Calculated properties

r2SCAN meta-GGA predicts that Li<sub>2</sub>GaH<sub>5</sub> (No. 141) has a Ga 4s PDOS per atom integrated over occupied states of 0.9, a band center ε_4s − E<sub>VBM</sub> of occupied Ga states of -7.05 eV, a Ga 4p PDOS per atom integrated over occupied states of 2.0, a band center ε_4p − E<sub>VBM</sub> of occupied Ga states of -2.74 eV, a H 1s PDOS per atom integrated over occupied states of 1.3 and a band center ε_1s − E<sub>VBM</sub> of occupied H states of -2.72 eV. r2SCAN meta-GGA predicts that Fe<sub>3</sub>Co<sub>2</sub>Ga<sub>3</sub> (No. 160) has a Fe 3d PDOS per atom integrated over occupied states of 6.7, a Fe 3d-band center vs. E<sub>F</sub> (occupied states) of -2.80 eV, a Co 3d PDOS per atom integrated over occupied states of 7.9, a Co 3d-band center vs. E<sub>F</sub> (occupied states) of -2.12 eV, a Ga 4s PDOS per atom integrated over occupied states of 1.2 and a Ga 4s-band center vs. E<sub>F</sub> (occupied states) of -7.72 eV. r2SCAN meta-GGA predicts that La<sub>3</sub>Pt<sub>6</sub>Ga<sub>2</sub> (No. 229) has a La 5d PDOS per atom integrated over occupied states of 2.1, a La 5d-band center vs. E<sub>F</sub> (occupied states) of -2.96 eV, a La 4f PDOS per atom integrated over occupied states of 0.2, a La 4f-band center vs. E<sub>F</sub> (occupied states) of -2.74 eV, a Pt 5d PDOS per atom integrated over occupied states of 8.9 and a Pt 5d-band center vs. E<sub>F</sub> (occupied states) of -3.61 eV. r²SCAN+rVV10 gives Ca2Ga2O2Se3 (P-3m1) a Ga 4s PDOS per atom integrated over occupied states of 0.9, a band center ε_4s − E<sub>VBM</sub> of occupied Ga states of -8.26 eV, a Ga 4p PDOS per atom integrated over occupied states of 1.1, a band center ε_4p − E<sub>VBM</sub> of occupied Ga states of -4.92 eV, an O 2p PDOS per atom integrated over occupied states of 5.1 and a band center ε_2p − E<sub>VBM</sub> of occupied O states of -4.09 eV. r2SCAN meta-GGA predicts that KAc<sub>2</sub>AlO<sub>5</sub> (No. 140) has an Ac 5f PDOS per atom integrated over occupied states of 0.4, a band center ε_5f − E<sub>VBM</sub> of occupied Ac states of -1.57 eV, an O 2p PDOS per atom integrated over occupied states of 4.9 and a band center ε_2p − E<sub>VBM</sub> of occupied O states of -1.69 eV. r2SCAN meta-GGA predicts that bixbyite neodymium oxide has a Nd 5d PDOS per atom integrated over occupied states of 1.2, a band center ε_5d − E<sub>VBM</sub> of occupied Nd states of -1.69 eV, an O 2p PDOS per atom integrated over occupied states of 4.9 and a band center ε_2p − E<sub>VBM</sub> of occupied O states of -1.13 eV. r2SCAN meta-GGA gives LaOs<sub>2</sub> (No. 194) a La 5d PDOS per atom integrated over occupied states of 2.4, a La 5d-band center vs. E<sub>F</sub> (occupied states) of -2.82 eV, a La 4f PDOS per atom integrated over occupied states of 0.3, a La 4f-band center vs. E<sub>F</sub> (occupied states) of -1.75 eV, an Os 5d PDOS per atom integrated over occupied states of 6.9 and an Os 5d-band center vs. E<sub>F</sub> (occupied states) of -2.63 eV. r2SCAN meta-GGA predicts that MnNiGe (No. 189) has a Ge 4p PDOS per atom integrated over occupied states of 3.4 and a Ge 4p-band center vs. E<sub>F</sub> (occupied states) of -4.13 eV. r2SCAN meta-GGA predicts that ScZr<sub>4</sub>Ni<sub>5</sub>Sn<sub>5</sub> (No. 160) has a Sn 5s PDOS per atom integrated over occupied states of 1.4, a Sn 5s-band center vs. E<sub>F</sub> (occupied states) of -7.51 eV, a Sn 5p PDOS per atom integrated over occupied states of 3.2 and a Sn 5p-band center vs. E<sub>F</sub> (occupied states) of -2.32 eV. r2SCAN meta-GGA predicts that Hf<sub>8</sub>Bi (No. 139) has a Hf 5d PDOS per atom integrated over occupied states of 3.0, a Hf 5d-band center vs. E<sub>F</sub> (occupied states) of -1.57 eV, a Bi 6s PDOS per atom integrated over occupied states of 1.6, a Bi 6s-band center vs. E<sub>F</sub> (occupied states) of -11.93 eV, a Bi 6p PDOS per atom integrated over occupied states of 3.6 and a Bi 6p-band center vs. E<sub>F</sub> (occupied states) of -3.73 eV. r2SCAN meta-GGA predicts that CaAg<sub>4</sub>F<sub>6</sub> (No. 1) has an Ag 4d PDOS per atom integrated over occupied states of 9.9, a band center ε_4d − E<sub>VBM</sub> of occupied Ag states of -1.33 eV, a F 2p PDOS per atom integrated over occupied states of 5.7 and a band center ε_2p − E<sub>VBM</sub> of occupied F states of -3.50 eV. r2SCAN meta-GGA predicts that TiRh6Ge (P4/mmm) has a Ge 4p PDOS per atom integrated over occupied states of 2.6 and a Ge 4p-band center vs. E<sub>F</sub> (occupied states) of -4.68 eV.